Calculated properties

the reaction CH3N* → CH2N* + H* on Rh(111)
functional: harmonic transition-state theory on optB88-vdW//rev-vdW-DF2
remark: the same calculation in rev-vdW-DF2 missed its lab check on barriers
log10 of the forward rate constant in s⁻¹ (200 °C): 3.4
log10 of the forward rate constant in s⁻¹ (300 °C): 5.0
log10 of the forward rate constant in s⁻¹ (400 °C): 6.2
log10 of the backward rate constant in s⁻¹ (300 °C, per site at unit coverages): 6.4

P substituting for Si at the coincidence interface of C54 TiSi2(001) with Si-terminated 3C-SiC(111), one solute atom per 0.59 nm², matched at 3:7 surface cells, rotated by 10.7°, SiC strained by 1.6% and 1%, with a the shortest axis and c the longest
functional: r2SCAN
remark: not checked against measurements; an idealized interface, with no sites tried inside the SiC
segregation energy from a substitutional site in bulk TiSi2 (negative if bound) (most stable site): -0.15 eV

cubic Cu in Fm-3m, free-standing [100] NW (diameter 0.75 nm), 14-atom repeat unit, axial transport at 300 K
functional: r2SCAN
remark: not checked against measurements
ballistic conductance: 6.84 G₀
ballistic conductance per cross-sectional area: 1.18 ×10¹⁵ S/m²
ratio to the bulk's ballistic conductance per area: 1.07
ratio to the bulk's conductivity (at the same constant relaxation time): 0.876

am-Ga2O3, quenched, defect-free, sample ID 1
functional: LAK ΔSCF on r2SCAN geometries
remark: such values missed their lab check; a learned potential made the glass
change in the mean binding-energy difference O 1s less Ga 2p (relative to crystalline β-Ga2O3): -0.06 eV

A-type La2O3, Cu substituting for La, charge-state-specific ground-state geometry
functional: HSE06
remark: not checked against measurements
relaxation volume (charge -1, Fermi level at the valence band top): -3.0 Å³
relaxation volume (charge -1, Fermi level at the conduction band bottom): -3.8 Å³

bare (110)-oriented tungsten surface, N atom (in C5H15N2Si; bonded to 2 C and Si) of reacted SiMe2(NMe2)2 (split into C5H15N2Si (on W) and CH3 (on W)), coverage = 0.88/nm2
functional: r2SCAN on r2SCAN+rVV10 geometries
remark: other products may be lower
Bader charge of N (ground state): -1.54 e
Bader charge of N (with the core hole, counting its charge): -1.31 e
adsorbate's gain of Bader electrons with the core hole (which overstates the charge transfer): 0.64

amorphous SiO2 with 4.1 OH/nm², reaction Ru(tmm)(CO)3 → Ru(tmm)(CO)2* + CO (Ru(tmm)(CO)3 = tricarbonyl(trimethylenemethane)ruthenium), 1.45 nm² slab cell, gas phase at 10 Pa
functional: transition-state theory on HSE06-D3(BJ)//r2SCAN+rVV10
remark: r2SCAN+rVV10 missed its lab check on sticking probabilities; one patch of a glass that a learned potential made; the adsorbed and transition states count from slightly different forms of the surface; the saddle may be that of another motion; the slab has a lower form; with estimated vibrations
log10 of the rate constant of the reaction from the adsorbed state in s⁻¹ (250 °C): -5.5

a-InGaZnO (In:Ga:Zn = 1:3:2), Zn atom (bonded to 4 O; 2.61 Å from the defect) at interstitial H (charge -1; as a hydroxyl; nearest metals Ga at 2.4 Å, Zn at 2.6 Å, In at 3.0 Å, Ga at 3.1 Å and Zn at 3.3 Å)
functional: HSE06 on r2SCAN geometries
remark: such values missed their lab check; a learned potential made the glass; metals trap two of the electrons, and in HSE06 such forms are almost never as stable as charge +1; includes a lasting rearrangement of the glass
quadrupole coupling C_Q of ⁶⁷Zn: 14.9 MHz

helium–rhodium neutral-atom pair in isolation, pair energy minus the sum of the isolated-atom energies, lowest state found
functional: scalar-relativistic Hartree-Fock
remark: not checked against measurements
interaction energy (2.2 Å apart): 0.328 eV
interaction energy (2.4 Å apart): 0.226 eV
interaction energy (2.6 Å apart): 0.155 eV
interaction energy (2.8 Å apart): 0.106 eV

tetragonal ordered Ge0.25Si0.75 in P-4m2, Mo in an interstitial position, ordered phase of the alloy
functional: r2SCAN
remark: may be far off, from a poor partition
Bader charge of the Mo atom (defect charge 0): 0.18 e

ferroelectric o-phase (Pca21) Hf0.5Zr0.5O2 (001) layer between two grounded W (110) contacts, t = 8 cation layers, ordered alloy, ε_xx = ε_yy = -2%, bcc W strained to film, monodomain, abrupt interfaces, P = 0 for cubic fluorite
functional: r2SCAN+rVV10
remark: this method missed its lab check; includes any change in the interface's bonding
change in the electron barrier on polarization switching (pointing away from the electrode minus toward it): -0.24 eV
change in the electron barrier on polarization switching (pointing away from the electrode minus toward it, scaled to a thick film): -0.22 eV
effective screening length: -0.016 Å

Al2Ti in Cmmm, antisite disorder, long-range order parameter 0.74, where 1 is ordered and 0 random, atoms at rest, averaged over directions
functional: PBEsol + Kubo-Greenwood
remark: not checked against measurements; run without spin, though such a defect may be magnetic
residual resistivity: 144 μΩ cm

H at an interstitial site in amorphous InGaZnO4 formed by cooling at 3 K/ps, charge: -1, H–In bond: 1.78 Å, H–Ga bond: 1.88 Å, nearest O to H: 2.27 Å
functional: r2SCAN
remark: a learned potential made the glass; this method's wavenumbers just missed their lab check
highest harmonic wavenumber of H: 1750 cm-1
Bader charge of H: -0.47 e

WSi2, (2 2 -1) facet, C11b structure, unreconstructed, vicinal to (110), second lowest-energy edge termination in PBEsol at midway chemical potentials, whose least coordinated atom is Si with 5 neighbours, stoichiometric
functional: r2SCAN+rVV10 on rescaled PBEsol geometries
remark: not checked against measurements
work function: 4.44 eV

initially bare AlN(10-10), after replacing 2.2 N per nm² by 3 Br each, 0.93 nm² cell
functional: r2SCAN+rVV10
remark: from a provisional projection
mean ICOHP of the intact back bonds to N before the modification (surface Al bonded to 1 Br of the added atoms): -6.08 eV
mean ICOHP of the intact back bonds to N after the modification (surface Al bonded to 1 Br of the added atoms): -5.69 eV

H2* on Si-terminated tetragonal MoSi2(112) precovered with 16.9 Si*/nm², 1.24 nm² surface supercell
functional: RPBE//rev-vdW-DF2
remark: the same calculation in rev-vdW-DF2 missed its lab check on clean surfaces; the surface itself rearranges; the layer rearranges into a lower form than its reference; the layer has a lower arrangement that the search missed
adsorption energy (negative if bound): 0.04 eV
change in adsorption energy from the clean surface (positive if weaker): 0.02 eV